Si, Pt_{Si} defect, q = +1, S = 1/2, n_def = 1 × 10²⁰ cm⁻³, T = 300 K, RTA solution, no scattering by free electrons or holes; PBEsol (partly with r2SCAN force constants) + T-matrix and Boltzmann transport (remark: the same calculation in r2SCAN missed its lab check on dopants that give free carriers; leaves out scattering by the defect's spin or reorientation; rough, as its electronic state depends on the k-points); phonon frequency (below which 50% of the heat is carried): 3.4 THz; phonon mean free path (below which 50% of the heat is carried): 67 nm
c-BP, Ge_{P} defect, defect charge -1, conc. 1E20 cm-3, temp. 300 K, relaxation-time approx., w/o free-carrier scattering; HSE06 (partly with r2SCAN force constants) + T-matrix and Boltzmann transport (remark: the same calculation in r2SCAN missed its lab check on dopants that give free carriers); phonon frequency (below which 50% of the heat is carried): 3.4 THz; phonon mean free path (below which 50% of the heat is carried): 730 nm
4H-SiC in P63mc, In on C's site, 4H polytype, hexagonal (h) C site, charge -1, no free-carrier scattering, 1e20 defects/cm³, 300 K, relaxation-time approximation; PBEsol (partly with r2SCAN force constants) + T-matrix and Boltzmann transport (remark: the same calculation in r2SCAN missed its lab check on dopants that give free carriers; the defect's scattering is probably a little low; from a small supercell, whose images affect the defect strongly); phonon frequency (below which 50% of the heat is carried): 3.2 THz; phonon mean free path (below which 50% of the heat is carried): 290 nm
AlN, Sc_{Al} defect, 1e20 neutral defects per cm³ at 300 K, in the relaxation time approximation; PBEsol (partly with r2SCAN force constants) + T-matrix and Boltzmann transport (remark: the same calculation in r2SCAN missed its lab check); phonon frequency (below which 50% of the heat is carried): 3.8 THz; phonon mean free path (below which 50% of the heat is carried): 300 nm
wurtzite BeO, In_{Be} defect, defect charge +1, conc. 1E20 cm-3, temp. 300 K, relaxation-time approx., w/o free-carrier scattering; HSE06 (partly with r2SCAN force constants) + T-matrix and Boltzmann transport (remark: the same calculation in r2SCAN missed its lab check on dopants that give free carriers; the defect's scattering is probably a little low; from a small supercell, whose images affect the defect strongly); phonon frequency (below which 50% of the heat is carried): 11 THz; phonon mean free path (below which 50% of the heat is carried): 40 nm
bixbyite In2O3 in Ia-3, Sb on In's site, S6-symmetric In site, charge +2, no free-carrier scattering, 1e20 defects/cm³, 300 K, relaxation-time approximation; r2SCAN + T-matrix and Boltzmann transport (remark: this method missed its lab check on dopants that give free carriers; the defect's scattering is probably a little low); phonon frequency (below which 50% of the heat is carried): 1.5 THz; phonon mean free path (below which 50% of the heat is carried): 120 nm
zinc-blende InP in F-43m, Ge on P's site, charge -1, no free-carrier scattering, 1e20 defects/cm³, 300 K, relaxation-time approximation; HSE06 (partly with r2SCAN force constants) + T-matrix and Boltzmann transport (remark: the same calculation in r2SCAN missed its lab check on dopants that give free carriers; the defect's scattering is probably a little low); phonon frequency (below which 50% of the heat is carried): 1.4 THz; phonon mean free path (below which 50% of the heat is carried): 450 nm
beta-Si3N4, Mg_{Si} defect, defect charge -2, conc. 1E20 cm-3, temp. 300 K, relaxation-time approx., w/o free-carrier scattering; r2SCAN + T-matrix and Boltzmann transport (remark: this method missed its lab check on dopants that give free carriers; the defect's scattering is probably a little low; this method makes the pure crystal's conductivity far too high); phonon frequency (below which 50% of the heat is carried): 3.4 THz; phonon mean free path (below which 50% of the heat is carried): 470 nm
corundum (Al2O3), Si_{i} defect, defect charge +4, conc. 1E20 cm-3, temp. 300 K, relaxation-time approx., w/o free-carrier scattering; HSE06 (partly with r2SCAN force constants) + T-matrix and Boltzmann transport (remark: the same calculation in r2SCAN missed its lab check on dopants that give free carriers; the defect's scattering is probably a little low); phonon frequency (below which 50% of the heat is carried): 3.8 THz; phonon mean free path (below which 50% of the heat is carried): 69 nm
diamond (C), W_{C} defect, charge state 0, 2 unpaired spins, defect concentration 1e20 cm⁻³, at 300 K in the relaxation time approximation; PBEsol (partly with r2SCAN force constants) + T-matrix and Boltzmann transport (remark: the same calculation in r2SCAN missed its lab check; leaves out scattering by the defect's spin or reorientation; from a small supercell, whose images affect the defect strongly); phonon frequency (below which 50% of the heat is carried): 12 THz; phonon mean free path (below which 50% of the heat is carried): 120 nm